Computed values

RS-DDH run on C13H10N4Te5 [C2] finished: calculated smallest direct gap = 2.500 eV
TASK run on C2Cl4N3P [Cmcm], at 0.5 GPa finished: calculated smallest direct gap = 4.535 eV
r²SCAN run on ordered CuZn0.5Cd0.5GaS3 [P1, #1], +2.4% biaxial strain parallel to (001) finished: calculated smallest direct gap = 0.692 eV
revPBE0 run on Zn3Al2S5Se [R3, #146], (0001) biaxial strain, ε_∥ = +3%, ε_⊥ = 0 finished: calculated smallest direct gap = 3.886 eV, median energy of the optical transitions = 8.147 eV
HSE06 run on InAl3NAs3 [Pmm2, #25] finished: calculated smallest direct gap = 1.035 eV
HSE06 run on Ga4Al3P6As [R3m, #160] finished: calculated smallest direct gap = 2.511 eV
HSE06 run on Sr2ZrPbO6 [I4/m, #87], same cell size and shape as Sr2ZrRuO6 finished: calculated smallest direct gap = 4.814 eV
HSE06 run on Sr2PbB3P3O15 [C2, #5], +1% strain applied along the [100] axis finished: calculated smallest direct gap = 6.863 eV
HSE06 run on B8P6SbAs [Amm2], -2.4% uniaxial strain along [001] finished: calculated smallest direct gap = 1.580 eV, hole mass (harmonic mean over directions) = 0.302 m_e, energy relative to the unstrained cell = 6.862 meV/atom, uniaxial stress, positive in tension = -7.208 GPa
r²SCAN+D3(BJ) run on He [Im-3m, #229] finished: calculated smallest direct gap = 18.28 eV
r²SCANh run on ordered Ba2Sn0.75Ge0.25P2 [P1, #1] finished: calculated smallest direct gap = 1.003 eV
HSE06 run on HfSnSe4 [Imm2, #44] finished: calculated smallest direct gap = 1.408 eV
MN15 run on HgGeTeO6 [P312] finished: calculated smallest direct gap = 5.205 eV
LDA run on SO3 [P21/c, #14] finished: calculated smallest direct gap = 5.584 eV
HSE06+D3(BJ) run on CuC2N3 [Cmcm, #63] finished: calculated smallest direct gap = 3.601 eV, median energy of the optical transitions = 6.988 eV
GGA-PBEsol run on AlSe2 [P1, #1], same cell size and shape as GaSe2 (remark: doubtful: this method may have relaxed the cell to another structure than the given one) finished: calculated smallest direct gap = 1.234 eV
HSE06 run on Na3Mn2BiO6 [C2/m, #12], at 5 gigapascals finished: calculated smallest direct gap = 2.422 eV, largest spin moment on one atom = 3.727 μB
HSE06 run on Zn4SeTe2S [Cm], +1.6% uniaxial strain along [001], other dimensions held finished: calculated smallest direct gap = 1.758 eV, hole mass (harmonic mean over directions) = 0.345 m_e, energy relative to the unstrained cell = 1.603 meV/atom, uniaxial stress, positive in tension = 1.411 GPa
LDA run on ordered Cs0.5Na0.5TaO3 [Amm2, #38] finished: calculated smallest direct gap = 2.471 eV
DSH run on Rb2GeClBr5 [I4mm, #107], +0.8% biaxial strain parallel to (001) finished: calculated smallest direct gap = 3.628 eV
HSE06 run on GaVO4 [Cmcm, #63], +0.75% strain applied along the [100] axis finished: calculated smallest direct gap = 4.936 eV, energy relative to the unstrained cell = 0.420 meV/atom, uniaxial stress, positive in tension = 1.618 GPa
HSE06 run on Cs2Hg2Te3 [C2/m, #12] finished: calculated smallest direct gap = 0.967 eV
HSE06 run on Cd2ZnS2Te [P3m1, #156], -1.5% strain applied along the [1-100] axis finished: calculated smallest direct gap = 0.428 eV
HSE06 run on CdIn4P4S [R3m], -1% biaxial strain in the (0001) plane finished: calculated smallest direct gap = 1.361 eV, energy relative to the unstrained cell = 2.396 meV/atom, mean in-plane stress, positive in tension = -1.424 GPa